[r²SCAN+rVV10 with the gap of G0W0 from r²SCAN, with independent particles] Ag2Pb2SeTe2 (R-3m, No. 166), gap: G0W0, wavelength: 365, period: 100, width: 30, height: 150: Re(ñ) of the film at 365 nm = 3.14, k_film(365 nm) = 3.50
[r²SCAN with the gap of G0W0 from r²SCAN, with independent particles] half-Heusler CoSbZr, gap: G0W0, wavelength: 365, period: 100, width: 30, height: 150: Re(ñ) of the film at 365 nm = 2.84, k_film(365 nm) = 2.92
[r²SCAN with the gap of VASP's r²SCAN, with independent particles] In2Lu2SeTe3 (R-3m, No. 166), gap: own, wavelength: 365, period: 100, width: 30, height: 150: Re(ñ) of the film at 365 nm = 4.19, k_film(365 nm) = 2.44
[r²SCAN with the gap of G0W0 from r²SCAN, with independent particles] AuScSi (F-43m, No. 216), gap: G0W0, wavelength: 365, period: 100, width: 30, height: 150: Re(ñ) of the film at 365 nm = 3.07, k_film(365 nm) = 2.98
[r²SCAN+U with the gap of HSE06, with independent particles] Cu2MgO4 (I41/a, No. 88), gap: HSE06, wavelength: 365, period: 100, width: 30, height: 150: Re(ñ) of the film at 365 nm = 3.87, k_film(365 nm) = 1.69
[r²SCAN+D4 with the gap of G0W0 from r²SCAN, with independent particles] CdS2Sb2Se2 (R-3m, No. 166), gap: G0W0, wavelength: 365, period: 100, width: 30, height: 150: Re(ñ) of the film at 365 nm = 4.15, k_film(365 nm) = 2.72
[r²SCAN+U, with independent particles] VO2(M1) (P21/c), gap: own, wavelength: 365, period: 100, width: 30, height: 150: Re(ñ) of the film at 365 nm = 3.32, k_film(365 nm) = 1.32
[PBEsol, with independent particles] WNiB (Cmcm), gap: HSE06, wavelength: 365, period: 100, width: 30, height: 150: Re(ñ) of the film at 365 nm = 2.89, k_film(365 nm) = 3.29
[r²SCAN, with independent particles] La2RuOs3 (R-3m), gap: HSE06, wavelength: 365, period: 100, width: 30, height: 150: Re(ñ) of the film at 365 nm = 2.56, k_film(365 nm) = 3.08
[r²SCAN, with independent particles] O4Pt2Sr (P42/mmc, No. 131), gap: HSE06, wavelength: 365, period: 100, width: 30, height: 150: Re(ñ) of the film at 365 nm = 2.18, k_film(365 nm) = 0.93
[r²SCAN, with independent particles] O8Tc3 (Cmmm, No. 65), gap: HSE06, wavelength: 365, period: 100, width: 30, height: 150: Re(ñ) of the film at 365 nm = 2.57, k_film(365 nm) = 1.80
[r²SCAN with the gap of G0W0 from r²SCAN, with independent particles] Bi2Hf4Ir5RhSb4Ti2 (P-4m2, No. 115), gap: G0W0, wavelength: 365, period: 100, width: 30, height: 150: Re(ñ) of the film at 365 nm = 3.74, k_film(365 nm) = 2.45
[r²SCAN, with independent particles] AgAuLi4Sb2 (P-4m2, No. 115), gap: HSE06, wavelength: 365, period: 100, width: 30, height: 150: Re(ñ) of the film at 365 nm = 3.74, k_film(365 nm) = 2.62
[PBEsol with the gap of HSE06, with independent particles] MgRhScSn (F-43m, No. 216), gap: HSE06, wavelength: 365, period: 100, width: 30, height: 150: Re(ñ) of the film at 365 nm = 4.13, k_film(365 nm) = 2.69
[r²SCAN, with independent particles] InSi2Y2 (P4/mbm, No. 127), gap: HSE06, wavelength: 365, period: 100, width: 30, height: 150: Re(ñ) of the film at 365 nm = 2.52, k_film(365 nm) = 3.15
[r²SCAN with the gap of G0W0 from r²SCAN, with independent particles] AgLi2Sb (F-43m, No. 216), gap: G0W0, wavelength: 365, period: 100, width: 30, height: 150: Re(ñ) of the film at 365 nm = 4.18, k_film(365 nm) = 2.41
[r²SCAN with the gap of HSE06, with independent particles] Al2Ca5Sb6 (Pbam, No. 55), gap: HSE06, wavelength: 365, period: 100, width: 30, height: 200: Re(ñ) of the film at 365 nm = 3.95, k_film(365 nm) = 2.36
[r²SCAN, with independent particles] Os2ReZr6 (I4/mmm, No. 139), gap: HSE06, wavelength: 365, period: 100, width: 30, height: 150: Re(ñ) of the film at 365 nm = 3.14, k_film(365 nm) = 3.37